Computed values

According to HSE06-D3(BJ)//r²SCAN+rVV10, the reaction PH3 → PH2* + H* (opening one of the surface's Si-O bonds) on dried amorphous SiO₂ with 1.4 × 10¹⁴ free OH/cm² and strained, exposed surface Si (1.45 nm² cell) (remark: not checked against measurements; one patch of a glass that a learned potential made; the slab has a lower form) has an adsorbed-product state energy with respect to the isolated reactants (with annealing of the surface) of -0.76 eV.
According to DFT (r2SCAN), LN [R3c] (LiNbO3-type structure, in compression along [0001], other stresses relaxed) has a transverse strain perpendicular to the loading direction and to [21̄1̄0] at 0.8% compressive strain of 0.2 %, a transverse strain perpendicular to the loading direction and to [21̄1̄0] at 2% compressive strain of 0.5 %, a transverse strain perpendicular to the loading direction and to [21̄1̄0] at 4% compressive strain of 1.1 %, a transverse strain perpendicular to the loading direction and to [21̄1̄0] at 6% compressive strain of 1.6 %, a transverse strain perpendicular to the loading direction and to [21̄1̄0] at 8% compressive strain of 2.3 % and a transverse strain perpendicular to the loading direction and to [21̄1̄0] at 10% compressive strain of 2.9 %.
According to DFT (r2SCAN), polar orthorhombic (Pca21) HfO2 with La on 12.5% of the cation sites and Mo on 6.25% of the cation sites (stress-free, one quasi-random Hf26La4Mo2O64 cell, uniform polarization reversal with oxygen crossing the cation planes, through Pbcm) (remark: the same calculation in r2SCAN+rVV10 missed its lab check; real films switch at far lower fields) has an ideal coercive field from the steepest point of the switching energy profile, forward of 17.8 MV/cm and an intrinsic E_c from the steepest slope of the path (backward) of 23.9 MV/cm.
At the r²SCAN+rVV10 level, polar orthorhombic (Pca21) ZrO₂ with Nb on 12.5% of the cation sites and N on 6.25% of the anion sites (stress-free, one quasi-random Zr28Nb4O60N4 cell) shows a CN_eff(N) of 3.6 and an average first-shell bond length of N of 2.098 Å.